Q: What does PBE give for Nb5MoN6 in Amm2 (uniaxial [010] strain of +2%, laterally clamped)?
A: The average nearest-neighbor distance ⟨d_NN⟩ is 2.200 Å, the distance from niobium to the closest atom in its first coordination shell is 2.192 Å and the maximum first-shell Nb–neighbour separation r_max is 2.249 Å.

Task: estimate the LDA result for Au4C2Ge in R3m.
Answer: ΔH_f 1.20 eV/atom

Q: What does PBE give for Y2TiAlO6 in P4/mmm?
A: The ΔH_f is -3.06 eV/atom.

Q: What does PBE give for YGaAlN3 in P2_1 (uniaxial [010] strain of +2.4%, laterally clamped)?
A: The calculated smallest valence-to-conduction band gap at the same k-point is 2.849 eV.

Task: estimate the PBEsol result for Al6Sb5As in Pm.
Answer: hole effective mass m_h* harmonically averaged over directions 0.179 mₑ

Q: What does PBE give for KLaHfTiO6 in Pmm2 (+2.4% biaxial strain in the (100) plane)?
A: The calculated smallest valence-to-conduction band gap at the same k-point is 2.830 eV.

Q: What does RPBE give for SnGeTiSiO8 in Imm2?
A: The effective mass of electrons is 1.48 mₑ.

In the lab, Cu (fcc, Fm-3m) shows a density of 8.89 g/cm³.
Q: What does PBEsol give for hcp Cu?
A: The unit cell dimension a is 2.523 Å, the unit-cell parameter c is 4.121 Å, the ρ is 9.286 g/cm^3, the average nearest-neighbor distance ⟨d_NN⟩ is 2.523 Å, the distance from copper to the closest atom in its first coordination shell is 2.523 Å and the maximum first-shell Cu–neighbour separation r_max is 2.524 Å.

Task: estimate the Stillinger-Weber (force field) result for Zn2HgS2Se in Cm (remark: without LO-TO splitting).
Answer: highest Γ-point phonon frequency 445 1/cm

Task: estimate the PBE result for Hf3W3Zn4 in Amm2.
Answer: ΔH_f 0.15 eV/atom

Task: estimate the PBE result for CaGaN in P4/nmm (+1.6% (001) biaxial strain).
Answer: D(E) averaged from about 0.2 eV below to about 0.2 eV above E_F 0.147 states/eV per atom

Task: estimate the r2SCAN+rVV10+SOC result for Ga2AlN3 in Imm2 (ε_[010] = +2%, uniaxial).
Answer: effective mass of electrons 0.22 mₑ